First-principles data

the reaction Ir(hfac)(CO)2* + O* → Ir(CO)2* + CF3C(O)2CHC(CF3)O* on Ir(211) (hfac: hexafluoroacetylacetonate) was studied in RPBE//rev-vdW-DF2 (remark: the path may rise further; only an estimate, as no saddle converged), where its activation barrier from the separately adsorbed reactants equals 1.62 eV.
Within DD-r²SCAN, scandium on the gallium site complexed with the nitrogen vacancy (ScGa–VN) in wurtzite gallium nitride (overall spin moment 0 μB when the defect charge is +3, 1 μB when it is +2, metastable arrangement when it is +3) (remark: the pair isn't bound at some charges) is found to have a transition level above valence band (+3/+2) of 0.35 eV and a transition level below conduction band (+3/+2) of 3.34 eV.
Within HSE06, interstitial oxygen in amorphous indium gallium zinc oxide (In:Ga:Zn = 1:2:1) (at a site where it rests at charge 0 as a peroxide ion, with O bonded to Zn at 2.00 Å, Zn at 2.03 Å, Zn at 2.14 Å, and O bonded to Ga at 2.03 Å) (remark: a learned potential made the glass; not checked against measurements, and a related check on crystals missed; a single hole may be bound too weakly; one site in one model) is found to have an effective correlation energy U of -1.39 eV.
Within r2SCAN, a Ga atom (bonded to 4 O; 3.94 Å from the defect) at an O vacancy (charge +2; the missing O was bonded to 1 Ga and 3 Zn; nearest metals Zn at 1.9 Å, Zn at 2.4 Å, Ga at 2.8 Å, Zn at 3.0 Å and Zn at 3.1 Å) in amorphous multicomponent oxide with In, Ga and Zn cations in a mole ratio of 1:3:6 (remark: such values missed their lab check; a learned potential made the glass) is found to have a quadrupole coupling C_Q of ⁷¹Ga of 14.7 MHz and a field-gradient asymmetry η of 0.40.
Within PBE0-D3(BJ)//ωB97X-D3(BJ), the gas-phase dissociative ionization e⁻ + ZnH(iPr) → Zn(iPr)⁺ + H + 2 e⁻ (remark: not checked against measurements) is found to have a thermochemical threshold energy at 0 K of 9.83 eV.
the strontium silver germanide SrAg2Ge2 (I4/mmm) ((111) surface orientation, [1-10] transport direction, no grain boundaries, purely diffuse surface scattering) was studied in r²SCAN + a Boltzmann size-effect model (remark: not checked against measurements; its bulk resistivity comes from a calculation that missed its lab check), where its square-wire resistivity at 295 K (5 nm wide) equals 54.5 μΩ cm, its square-wire resistivity at 295 K (10 nm wide) equals 34.8 μΩ cm and its square-wire resistivity at 295 K (20 nm wide) equals 24.8 μΩ cm.
Within harmonic transition-state theory on r²SCAN+rVV10//rev-vdW-DF2, the reaction MoCp(CO)2* → MoCp(CO)* + CO* on Mo(110) (remark: the same calculation in rev-vdW-DF2 missed its lab check on barriers) is found to have a log10 of the forward rate constant in s⁻¹ (200 °C) of 2.9, a log10 of the forward rate constant in s⁻¹ (300 °C) of 4.7 and a log10 of the forward rate constant in s⁻¹ (400 °C) of 5.9.
Within transition-state theory on HSE06-D3(BJ)//r²SCAN+rVV10, the reaction O-H* + Hf(NMe2)4 → O-Hf(NMe2)3* + HNMe2 (Hf(NMe2)4 = tetrakis(dimethylamido)hafnium) at a full inhibitor layer of aniline (bound by aniline + OH* → C6H6N* + H2O; 2.3 per nm²), less one molecule per cell, on hydroxylated m-ZrO2(-111), bridging OH coverage 4.5 nm⁻² (1.33 nm² supercell, gas pressure 10 Pa) (remark: not checked against measurements; other bonds change too; with estimated vibrations) is found to have a log10 of the net rate per site in s⁻¹, ignoring competing reactions (150 °C) of 4.1, a log10 of the net rate per site in s⁻¹, ignoring competing reactions (250 °C) of 4.1 and a log10 of the net rate per site in s⁻¹, ignoring competing reactions (350 °C) of 4.0.
Off-center substitutional O at the Ru site in ruthenium aluminide (Pm-3m) was studied in RPBE + defect scattering theory (remark: not checked against measurements), where its residual resistivity in the dilute limit equals 9.88 μΩ cm per at.%.
a C dangling bond back-bonded to three Si atoms near the interface of SiO2 on the polar (0001) and (000-1) faces of 4H-SiC (0.8 Å into the 4H-SiC from interface 2, the C face, (000-1), of 4H-SiC against SiO2, total charge 0, reaction: C-H → bare C + H on a nearby anion) was studied in r²SCAN + transition-state theory with a kT/h prefactor (remark: one path at one site in one model; the same calculation in HSE06 missed its lab check), where its log10 of the zero-point-corrected forward rate per second (at 125 °C) equals -21.7, its log10 of the zero-point-corrected forward rate per second (at 400 °C) equals -7.3, its log10 of the zero-point-corrected reverse rate per second (at 125 °C) equals 7.5 and its log10 of the zero-point-corrected reverse rate per second (at 400 °C) equals 10.0.
aqueous acid attack by H3O⁺ on cluster-modeled Al2O3 (AlF2(H2O)-OAl(OH)2(H2O)) with hydrolytic Al-O bond rupture (extra explicit H2O: 3, etchant: 1 mol/L, reaction type: hydrolysis) was studied in ωB97M-V/C-PCM//B3LYP-D4 (remark: this method missed its lab check; includes the metal's uptake of water; the metal may hold too few waters; forms with a further bridge, which can be much lower, were left out), where its Gibbs energy of the reactant complex relative to the separated reactants (25 °C) equals -45.4 kJ/mol, its Gibbs energy of the transition state relative to the separated reactants (Al-O breaks, 25 °C) equals 15.3 kJ/mol and its Gibbs energy of the product complex relative to the separated reactants (25 °C) equals -17.1 kJ/mol.
Ru substituting for Al at the metastable form of the coincidence interface of RuAl(110) with O-terminated α-quartz SiO2(0001) (substituting on the most open Al site, one antisite atom per 1.26 nm², matched at 10:6 surface cells, rotated by 0°, SiO2 strained by 1.1% and -1%) was studied in r2SCAN (remark: not checked against measurements; an idealized interface, with no sites tried inside the SiO2; the partner has distorted; the clean interface may be only metastable; the host has moments that may be an artifact; the interface was relaxed in a higher electronic state), where its segregation energy from a substitutional site in bulk RuAl (negative if bound) equals 0.35 eV.
hydrogen transfer from adsorbed CH2CHCCH to the Si-terminated (10-11) surface of hexagonal MoSi2 to form adsorbed CHCHCCH was studied in optB88-vdW//rev-vdW-DF2 (remark: not checked against measurements), where its reaction energy (each species adsorbed separately) equals 0.10 eV.
Within rev-vdW-DF2, CH3C(C)(CH3)NH2_ads on cobalt (0001) (remark: this method missed its lab check) is found to have a formation energy (against CH4(g), NH3(g) and H2(g)) of 2.68 eV.
The reaction SiH3CH3(g) → SiH2CH3* + H* (dissociative adsorption; SiH2CH3 goes to the C atom and H to the Si atom) at the two atoms of one dimer (bare Si and bare C) on clean silicon (001) surface with a 2×1 reconstruction (2.36 nm² supercell) was studied in transition-state theory on HSE06-D3(BJ)//r²SCAN+rVV10 (remark: r2SCAN+rVV10 missed its lab check on barriers), where its log10 of the rate of crossing the barrier in s⁻¹ (from the gas at 1 Torr, per free site, 600 °C) equals 4.2, its log10 of the rate of crossing the barrier in s⁻¹ (from the gas at 1 Torr, per free site, 800 °C) equals 3.8, its log10 of the rate of crossing the barrier in s⁻¹ (from the gas at 1 Torr, per free site, 1000 °C) equals 3.6, its log10 of the rate constant of crossing the barrier in s⁻¹ (from the adsorbed state, 400 °C) equals 11.5, its log10 of the rate constant of crossing the barrier in s⁻¹ (from the adsorbed state, 600 °C) equals 11.5 and its log10 of the rate constant of crossing the barrier in s⁻¹ (from the adsorbed state, 800 °C) equals 11.6.
A C atom (in CO; bonded to O, and to 3 Cu of the surface) of reacted Fe(CO)5 (split into C4FeO4 (on Cu) and CO (on Cu)) on bare Cu(111) (coverage 1.14 per nm²) was studied in RPBE ΔSCF on r²SCAN+rVV10 geometries (remark: its lab check passed, but had no case like this; other products may be lower), where its core-level C 1s binding energy (from the Fermi level, calibrated to one measured line) equals 285.57 eV.
the gas-phase dissociation HfCp2(OH) → HfCp(OH) + Cp was studied in PBE0-D3(BJ)//ωB97X-D3(BJ) (remark: not checked against measurements), where its bond dissociation energy at 0 K equals 4.37 eV.
An In atom (bonded to 5 O; to 6 O without the defect; 2.44 Å from the defect) at an O vacancy holding one H (charge +1; as H on metal; the missing O was bonded to 2 In and 2 Zn; nearest metals In at 1.9 Å, Zn at 1.9 Å, In at 2.4 Å, Zn at 2.4 Å and Zn at 3.7 Å) in amorphous In-Ga-Zn oxide (In:Ga:Zn = 2:1:3) was studied in r2SCAN (remark: not checked against measurements; a learned potential made the glass; without the cell's charged background, about 0.2 eV higher per unit of positive charge; with the core hole its sign may differ), where its initial-state In 1s binding-energy shift (relative to its element's mean in the defect-free film) equals 0.10 eV and its initial-state In 1s binding-energy shift (relative to the same atom without the defect) equals 0.03 eV.
Within LDA, wurtzite Al0.67Sc0.33N with Lu on 4.17% of the cation sites (stress-free, one quasi-random Al30Sc16Lu2N48 cell, single domain) (remark: not checked against measurements) is found to have an elastic constant C11 of 301 GPa, an elastic constant C12 of 161 GPa, an elastic constant C13 of 142 GPa, an elastic constant C33 of 172 GPa and an elastic constant C44 of 103 GPa.
Within PBEsol ΔSCF on r²SCAN+rVV10 geometries, an O atom (bonded to 2 Si of the surface) of reacted MoO2Cl2 (split into Cl2MoO (on N) and O (on Si)) on Si(100)-(2×1) with one NH2 and one H coadsorbed on each dimer in a non-alternating arrangement along the row (adsorbate coverage of 0.85 per nm²) (remark: its lab check passed, but had no case like this; other products may be lower) is found to have a core-level O 1s binding energy (from the vacuum level of the adsorbate-free surface, calibrated to one measured line) of 535.60 eV.
Osmium on the silicon site (OsSi) in low quartz (silica) (charge +1, spin 1/2, about C2 symmetry, nucleus: Si with 4 O at 1.59 to 1.67 Å, 3.18 Å from the atom with the most spin, mean of 2 alike) was studied in r²SCAN on HSE06 geometries (remark: the isotropic part lacks core polarization), where its isotropic ²⁹Si hyperfine coupling a equals -0.72 MHz and its axial ²⁹Si hyperfine coupling b (A∥ = a + 2b) equals -0.64 MHz.
Within ωB97M-V without VV10//ωB97X-D3(BJ), gaseous BF2(NH3) (name: amminedifluoroboron) (remark: not checked against measurements) is found to have a mean static electronic polarizability of 6.24 Å³.
Within scalar-relativistic r²SCAN, the In + Pb system (two neutral atoms in free space) (spin-polarized (unrestricted), lowest state found) is found to have an expectation value of S² (1.5 Å apart) of 0.76, an expectation value of S² (1.6 Å apart) of 0.76, an expectation value of S² (1.8 Å apart) of 0.76, an expectation value of S² (2 Å apart) of 0.76, an expectation value of S² (2.2 Å apart) of 3.76 and an expectation value of S² (2.4 Å apart) of 3.76.
the gas-phase reaction HfBr4 + HF → HfFBr3 + HBr was studied in transition-state theory on ωB97M-V//PBE0-D3(BJ) (remark: not checked against measurements; the barrier from the reactants' complex may be much higher), where its log10 of the rate per molecule in s⁻¹ under 100 Pa of the co-reactant (200 °C) equals 2.9, its log10 of the rate per molecule in s⁻¹ under 100 Pa of the co-reactant (300 °C) equals 3.0 and its log10 of the rate per molecule in s⁻¹ under 100 Pa of the co-reactant (400 °C) equals 3.1.
the Al vacancy on Al/Cu-terminated C2/m CuAl(20-1) (top atoms shifted to the lowest form found in the cut's own cell, cell with β = 125°) was studied in r²SCAN + transition-state theory with r²SCAN vibrations (remark: this method missed its lab check on pure metals' adatoms; its lowest form is Cu vacancy plus Cu on Al's site; this form of the face wouldn't be stable in equilibrium), where its log10 of the defect's own diffusion coefficient in cm²/s at 300 °C (across [0-10]) equals -10.5, its log10 of the surface mass-transport diffusivity δD in cm³/s at 100 °C (across [0-10], stoichiometric crystal) equals -27.8, its log10 of the surface mass-transport diffusivity δD in cm³/s at 300 °C (across [0-10], stoichiometric crystal) equals -20.8 and its log10 of the surface mass-transport diffusivity δD in cm³/s at 400 °C (across [0-10], stoichiometric crystal) equals -18.9.
Within HSE06 on r²SCAN+rVV10 geometries, scandium and tantalum co-doped ZrO2, monoclinic P21/c polymorph, 3.12% and 3.12% of cation sites respectively (fully relaxed Zr30ScTaO64 supercell, one special quasi-random structure) (remark: not checked against measurements) is found to have a theoretical band gap (counting any defect levels) of 5.10 eV.
decomposition of adsorbed Ni(C2H5)Cl to adsorbed NiCl and adsorbed C2H5 on Al/Ni-terminated NiAl(110) was studied in RPBE//rev-vdW-DF2, where its activation barrier from the adsorbed reactant equals 0.71 eV.
Within harmonic transition-state theory on RPBE//rev-vdW-DF2, the reaction RuF5* + Al* → RuF4* + AlF* on the Ru(0001) surface (remark: further bonds break past the saddle) is found to have a log10 of the forward rate constant in s⁻¹ (200 °C, per site at unit coverages) of 11.1, a log10 of the forward rate constant in s⁻¹ (300 °C, per site at unit coverages) of 11.3, a log10 of the forward rate constant in s⁻¹ (400 °C, per site at unit coverages) of 11.5 and a log10 of the backward rate constant in s⁻¹ (300 °C, per site at unit coverages) of -8.8.
the gas-phase electron-impact dissociative ionization e + Mo(C2H4)(CO)3 → Mo(CO)3⁺ + C2H4 + 2e was studied in B2GP-PLYP-D3(BJ)//ωB97X-D3(BJ) (remark: not checked against measurements), where its thermochemical threshold energy at 0 K equals 9.60 eV.
gaseous RuH3 (name: ruthenium trihydride) was studied in ωB97M-V without VV10//ωB97X-D3(BJ), where its dipole moment equals 2.55 D.
Within PBEsol ΔSCF on r²SCAN geometries, silicon on the gallium site complexed with the oxygen self-interstitial (Si_{Ga}–O_{i}) in beta-gallium oxide (charge +1, on the Ga site with 4 O at 1.84 to 1.87 Å and the O site with 3 Ga at 1.84 to 1.94 Å, atom: O with 1 O at 1.44 Å and 2 Ga at 1.93 Å, bonded to the defect's own O) (remark: such values missed their lab check) is found to have a core-level O 1s binding-energy shift (relative to the same site in the perfect crystal) of 2.37 eV and a core-level O 1s binding-energy shift (relative to the mean over O's sites in the perfect crystal) of 2.15 eV.
Within r²SCAN ΔSCF on r²SCAN+rVV10 geometries, an O atom (in C3H9OSi; bonded to C and Si, and to Al of the surface) of reacted SiMe3(OMe) (split into C3H9OSi (on Al and O) and CH3 (on Al)) on bare α-Al2O3 (0001) substrate (adsorbate coverage of 0.73 per nm²) (remark: not checked against measurements; other products may be lower) is found to have a core-level O 1s binding-energy shift (relative to O bonded to C and Si in gaseous SiMe3(OMe)) of 1.03 eV, an initial-state part of the O 1s shift (relative to O bonded to C and Si in gaseous SiMe3(OMe)) of 2.07 eV and a final-state (screening) part of the O 1s shift (relative to O bonded to C and Si in gaseous SiMe3(OMe)) of -1.04 eV.